DFT results

unpassivated, adsorbate-free Ge(001) surface, 2×1, reaction PH2C(CH3)3(g) → PHC(CH3)3* + H* (dissociative adsorption) at neighbouring atoms of two dimers in one row (bare Ge and bare Ge), A = 2.56 nm² per surface cell | RPBE//r2SCAN+rVV10 (remark: not checked against measurements) | E_ads of the unreacted molecule (negative = bound) -0.39 eV | energy change on going from the separated reactants to the product -0.21 eV
α-quartz SiO2(10-10) with 7.6 × 10¹⁴ vicinal silanols cm⁻², etch step (*O)2SiF2 + H2O(g) → (*O)SiF2(OH) + *OH (H2O breaking the Si-O back bond; once the site has reacted with 1 HF), simulation cell of 1.31 nm² | RPBE//r2SCAN+rVV10 (remark: not checked against measurements) | adsorption energy ΔE_ads of the unreacted species (more negative = more strongly bound) -0.33 eV | E_rxn (product minus isolated reactants) -0.09 eV
Si(100)-(2×1), with one OH and one H on each dimer, and every OH on the same side of the row, reaction O-H* + Si2Cl6 → O-Si(SiCl3)Cl2* + HCl (first ligand exchange; SiCl3 = trichlorosilyl), 1.18 nm² cell | HSE06-D3(BJ)//r2SCAN+rVV10 with a ωB97M-V cluster correction (remark: not checked against measurements) | binding energy of the reactant to the surface (negative if bound) -0.78 eV | energy of reaction ΔE_r (reactants and products both separated) -0.85 eV | ΔE (separated reactants → adsorbed products, before desorption) -0.94 eV | desorption energy E_des of the gaseous product 0.09 eV
(0001)-oriented beta-Si3N4 with surface concentrations of 6.0 NH2/nm2 and 6.0 NH/nm2, reaction N-H* + InCl3 → N-InCl2* + HCl (first ligand exchange), in-plane supercell area of 1.50 nm² | HSE06-D3(BJ)//r2SCAN+rVV10 (remark: not checked against measurements) | binding energy of the reactant to the surface (negative if bound) -2.18 eV | energy of reaction ΔE_r (reactants and products both separated) -0.31 eV | ΔE_rxn (separated reactants → separated products, best site found) -0.79 eV | ΔE (separated reactants → adsorbed products, before desorption) -1.37 eV | desorption energy E_des of the gaseous product 1.06 eV
hydroxylated monoclinic HfO2(-111) surface bearing 2.3 terminal OH and 2.3 bridging OH per nm², reaction O-H* + SiBr4 → O-SiBr3* + HBr (first ligand exchange), in-plane supercell area of 1.31 nm² | r2SCAN+rVV10 (remark: not checked against measurements) | binding energy of the reactant to the surface (negative if bound) -1.69 eV | ΔE_rxn (separated reactants → separated products, best site found) -1.33 eV | ΔE (separated reactants → adsorbed products, before desorption) -0.94 eV
hydroxylated α-Al2O3(0001), with 15.3 bridging OH per nm², reaction O-H* + SiBr4 → O-SiBr3* + HBr (first ligand exchange), 1.37 nm² cell | rev-vdW-DF2//r2SCAN+rVV10 (remark: not checked against measurements) | binding energy of the reactant to the surface (negative if bound) -0.49 eV | energy of reaction ΔE_r (reactants and products both separated) -0.32 eV | ΔE_rxn (separated reactants → separated products, best site found) -0.47 eV
fully Si–OH terminated 4H-SiC(0001) surface, reaction O-H* + Ti(NMe2)4 → O-Ti(NMe2)3* + HNMe2 (first ligand exchange), A = 0.98 nm² per surface cell | r2SCAN+rVV10 (remark: not checked against measurements; on the hexagonally stacked one of this polytype's two terraces) | E_ads of the unreacted molecule (negative = bound) -0.74 eV | E_rxn (separated products vs. separated reactants) -1.03 eV | reaction energy ΔE, separated reactants → adsorbed products (before desorption) -0.81 eV